Calculated properties

Within PBEsol ΔSCF on r²SCAN+rVV10 geometries, an N atom (in C4H13N2Si; bonded to 2 C and Si) of the adsorbed product of the step O-H* + SiH(NMe2)3 → O-SiH(NMe2)2* + HNMe2 on hydroxylated ($\bar{1}$11) facet of m-HfO$_2$ bearing 2.3 terminal and 2.3 bridging OH groups plus 2.3 adsorbed H$_2$O per nm² (at a coverage of 0.76/nm²) (remark: not checked against measurements; the product may have lower forms) is found to have a core-level N 1s binding-energy shift (relative to N bonded to 2 C and Si in gaseous SiH(NMe2)3) of -0.28 eV. An N atom (in a molecule with no bond to the surface; bonded to 2 C and Zr; one of 3 alike) of intact adsorbed ZrCp(NMe2)3 on (101) face of alpha-cristobalite SiO$_2$ with 2.4 O-bound trimethylsilyl groups and 2.4 OH groups per square nanometre (at a coverage of 0.61/nm²) was studied in r²SCAN ΔSCF on r²SCAN+rVV10 geometries (remark: not checked against measurements; one of several forms of this termination), where its core-level N 1s binding-energy shift (relative to N bonded to 2 C and Zr in gaseous ZrCp(NMe2)3, a mean over 3 such atoms) equals -0.74 eV, its initial-state part of the N 1s shift (relative to N bonded to 2 C and Zr in gaseous ZrCp(NMe2)3, a mean over 3 such atoms) equals -0.18 eV and its final-state (screening) part of the N 1s shift (relative to N bonded to 2 C and Zr in gaseous ZrCp(NMe2)3, a mean over 3 such atoms) equals -0.56 eV. An N atom (bonded to 4 Si at 1.73 to 1.93 Å; 5.0 Å from the defect's centre; 5.5 Å into the amorphous Si3N4 from the interface at the metal face (0001) of Al0.25Ga0.75N) at an N vacancy (charge +3; 3.7 Å into the amorphous Si3N4 from the interface at the N face (000-1) of Al0.25Ga0.75N) in a stack of Al$_{0.25}$Ga$_{0.75}$N/Si$_3$N$_4$ heterostructure formed on the polar surfaces of Al$_{0.25}$Ga$_{0.75}$N was studied in r²SCAN ΔSCF on HSE06 geometries (remark: atoms' shifts narrowly missed their lab check; one small model of the interface; includes a wider rearrangement of the stack; atoms move off their sites; a bond of the stack has broken), where its core-level N 1s binding-energy shift (relative to the same atom without the defect) equals 2.50 eV.